Computed values

| Compound | Method | Remark | Result |
|---|---|---|---|
| LaPd₃(100)/Rb₂S₅(001) | r2SCAN+rVV10 with HSE06 band edges | this method failed a lab check: a barrier's change between two metals on one substrate | n-type SBH 1.19 eV; p-type SBH 1.57 eV |
| Cd(0001)/Ca₂Ga₂O₅(010) | r2SCAN+rVV10 with HSE06 band edges | this method failed a lab check: a barrier's change between two metals on one substrate | n-type SBH 0.745 eV; p-type SBH 3.26 eV |
| Fm-3m Pd(100) on Cmc21 Bi2GeO5(100), fit 2 | r2SCAN+rVV10 with HSE06 band edges | this method failed a lab check: a barrier's change between two metals on one substrate | n-type SBH 0.842 eV; p-type SBH 2.69 eV |
| Ru(0001) on Y2SiO5(−111) (X2 oxyorthosilicate structure) | r2SCAN+rVV10 with HSE06 band edges | - | n-type SBH 2.94 eV |
| LaMg(100)/ferroelectric orthorhombic HfO₂(100) | r2SCAN+rVV10 with HSE06 band edges | this method failed a lab check: a barrier's change between two metals on one substrate | n-type SBH 1.22 eV; p-type SBH 4.82 eV |
| NbSe₃(10-1)/tetragonal HfO₂(100) | r2SCAN+rVV10 with HSE06 band edges | this method failed a lab check: a barrier's change between two metals on one substrate | n-type SBH 3.64 eV; p-type SBH 2.67 eV |
| β-MoTe₂(001)/ZnRh₂O₄(111) | r2SCAN+rVV10 with HSE06 band edges | this method failed a lab check: a barrier's change between two metals on one substrate | n-type SBH 1.76 eV; p-type SBH 1.18 eV |
| I4/mmm Pt2Si(112) on R3m MoS2(0001) | r2SCAN+rVV10 with HSE06 band edges | this method failed a lab check: a barrier's change between two metals on one substrate | n-type SBH 0.600 eV; p-type SBH 0.811 eV |
| Y₅Ge₃(0001)/InAs(111)A | r2SCAN+rVV10 with HSE06 band edges | this method failed a lab check: a barrier's change between two metals on one substrate | n-type SBH -0.311 eV; p-type SBH 0.602 eV |
| MgO(001) with a CuAu(101) overlayer | r2SCAN+rVV10 with HSE06 band edges | - | n-type SBH 4.21 eV |
| PtTe₂(0001)/hexagonal MoTe₂(0001) | r2SCAN+rVV10 with HSE06 band edges | this method failed a lab check: a barrier's change between two metals on one substrate | n-type SBH 0.449 eV; p-type SBH 0.759 eV |
| TiSe₂(0001)/RbNdO₂(0001) | r2SCAN+rVV10 with HSE06 band edges | this method failed a lab check: a barrier's change between two metals on one substrate; 4f levels left out | n-type SBH 4.07 eV; p-type SBH 0.717 eV |
| cubic NbN(100)/OsAs₂(101) | r2SCAN+rVV10 with HSE06 band edges | this method failed a lab check: a barrier's change between two metals on one substrate | n-type SBH 1.01 eV; p-type SBH 0.247 eV |
| Pm-3m NiAl(110) on I41/a SrAu2O4(110) | r2SCAN+rVV10 with HSE06 band edges | this method failed a lab check: a barrier's change between two metals on one substrate | n-type SBH 0.931 eV; p-type SBH 2.20 eV |
| BaPd(010)/Ga₂AsP(100) [zincblende (110)], lattice match 2 | r2SCAN+rVV10 with HSE06 band edges | this method failed a lab check: a barrier's change between two metals on one substrate | n-type SBH 0.855 eV; p-type SBH 0.905 eV |
| In(001)/ScPtSb(110) | r2SCAN+rVV10 with HSE06 band edges | this method failed a lab check: a barrier's change between two metals on one substrate | n-type SBH 0.780 eV; p-type SBH -0.00321 eV |
| PrMg₂(100)/AlNbO₄(001) | r2SCAN+rVV10 with HSE06 band edges | this method failed a lab check: a barrier's change between two metals on one substrate; 4f levels left out | n-type SBH 0.308 eV; p-type SBH 4.81 eV |
| ScB₁₂(110)/MgO(100) | r2SCAN+rVV10 with HSE06 band edges | this method failed a lab check: a barrier's change between two metals on one substrate | n-type SBH 1.65 eV; p-type SBH 5.04 eV |
| P21/m TaSe3(001) on Pnma LaBO3(101) | r2SCAN+rVV10 with HSE06 band edges | this method failed a lab check: a barrier's change between two metals on one substrate | n-type SBH 5.43 eV; p-type SBH 1.30 eV |
| β-gallia-structured Al₂O₃(100) with a Pd(111) overlayer | r2SCAN+rVV10 with HSE06 band edges | - | n-type SBH 3.28 eV |
| Ru2Si on CdSe(10-10) | r2SCAN with HSE06 band edges | this method failed a lab check: a barrier's change between two contacts on one III–V crystal; this method failed a lab check: a barrier's change between two nitrides or other such compounds on Si or Ge | n-type SBH 0.134 eV; p-type SBH 1.28 eV |
| Ag(111)–1L GeSe interface | r2SCAN+rVV10 with HSE06 band edges | this method failed a lab check: a barrier's change between two contacts, against spectra | n-type SBH 0.836 eV; p-type SBH 1.03 eV |
| P41212 Ti5Si4(100) on Pnnm RuSb2(010), fit 3 | r2SCAN+rVV10 with HSE06 band edges | this method failed a lab check: a barrier's change between two metals on one substrate | n-type SBH -0.0981 eV; p-type SBH 0.620 eV |
| PtCoO₂(11-20)/NaScO₂(10-14), lattice match 4 | r2SCAN+rVV10 with HSE06 band edges | this method failed a lab check: a barrier's change between two metals on one substrate | n-type SBH 2.79 eV; p-type SBH 3.00 eV |